{"formula": "junction between InAs and Al0.5625Ga0.4375As0.4375Sb0.5625 (substrate: InP(001))", "xc": "HSE06 + spin-orbit coupling", "conduction band offset Ec(second layer) − Ec(first layer) [eV]": 1.22, "valence band offset Ev(first layer) − Ev(second layer) [eV]": -0.0869, "calculated Eg(first layer) [eV]": 0.319, "calculated Eg(second layer) [eV]": 1.45}
{"formula": "P6/mmm YbSi2(11-20) on P63/mmc InSe(0001)", "xc": "r2SCAN+rVV10", "minimum interfacial distance [angstrom]": 3.07, "interfacial dipole energy [eV]": -0.293}
{"formula": "cubic K2SiF6(111)/palmierite-type Sr3V2O8(0001) heterointerface", "xc": "r2SCAN+rVV10 with HSE06 band edges", "valence band offset Ev(film) − Ev(substrate) [eV]": -3.75, "conduction band offset Ec(film) − Ec(substrate) [eV]": 1.22}
{"formula": "α-CaF2(111)/tetragonal LaCuOS(001) junction", "xc": "r2SCAN+rVV10", "work of separation per unit area [J/m²]": 0.470, "minimum interfacial distance [angstrom]": 2.14, "interfacial dipole energy [eV]": -0.581}